r²SCAN run on InGaZnO₄ with an amorphous structure, Ga atom (bonded to 4 O; 2.66 Å from the defect) at an O vacancy (charge +2; the missing O was bonded to 1 In, 2 Ga and 1 Zn; nearest metals In at 2.3 Å, Zn at 2.3 Å, Ga at 2.4 Å, Ga at 2.7 Å and Ga at 2.9 Å) (remark: such values missed their lab check; a learned potential made the glass; includes a lasting rearrangement of the glass) finished: ⁷¹Ga quadrupolar coupling constant C_Q = -15.8 MHz, quadrupole asymmetry parameter η = 0.68
ωB97M-V//ωB97X-D3(BJ) run on dissociative electron ionisation of an isolated MoH₂Cl₃ molecule into MoHCl₃⁺, atomic hydrogen and 2 outgoing electrons (remark: not checked against measurements) finished: 0 K thermochemical threshold energy = 10.90 eV
HSE06 run on sinoite (disilicon dinitride oxide), silicon vacancy, charge +1, spin 1/2, about C1 symmetry, nucleus: Si with 1 O at 1.62 Å and 3 N at 1.72 to 1.73 Å, 3.42 Å from the atom with the most spin (remark: the state is in doubt; the isotropic part lacks core polarization) finished: ²⁹Si isotropic hyperfine coupling constant = 7.21 MHz, ²⁹Si anisotropic HFCC A_aniso (A∥ = A_iso + 2A_aniso) = -0.27 MHz
RPBE//rev-vdW-DF2 run on the reaction CH3NH* → CH3N* + H* on Al-terminated RuAl(100) (remark: not checked against measurements) finished: reaction energy for separately adsorbed reactants and products = 0.75 eV
r²SCAN run on Si substituting for Cu at the coincidence interface of Al-terminated θ-CuAl2(001) with O-terminated α-quartz SiO2(0001), substituting for Cu 2.2 Å from the interface plane, one solute atom per 1.08 nm², matched at 3:5 surface cells, rotated by 15°, SiO2 strained by 3.5% and -0.4% (remark: not checked against measurements; an idealized interface, with no sites tried inside the SiO2; the partner has distorted) finished: solute segregation energy, referenced to a substitutional site in bulk CuAl₂ (negative values favour segregation) = 0.21 eV
ωB97X-D3(BJ) run on gaseous Ta(NtBu)(NH2)2, name: diamido(tert-butylimido)tantalum finished: Hirshfeld atomic charge of Ta = 0.58 e, tert-butylimide ligand charge (Hirshfeld) = -0.30 e, Hirshfeld q(NH2) per ligand = -0.14 e, Hirshfeld spin population ρ_spin(Ta) = 0.98, Hirshfeld fragment spin of the tert-butylimide ligand = 0.00, integrated Hirshfeld spin density on each amido ligand = 0.01
RPBE//rev-vdW-DF2 run on splitting of SiCl₂CH₃* into co-products CH₃* and SiCl₂* on the (0001) face of ruthenium (remark: not checked against measurements) finished: reaction energy for separately adsorbed reactants and products = 0.03 eV
r2SCAN+rVV10 run on fluorinated monoclinic HfO2(001), with 7.6 bridging F per nm², etch step *HfF2 + HCl(g) → *HfF2-Cl + H (on 1 O) (HCl splitting its H-Cl bond), in-plane supercell area: 1.06 nm2 (remark: not checked against measurements; the surface is metastable, as it has a lower form) finished: reaction energy referenced to the separated reactants = -1.43 eV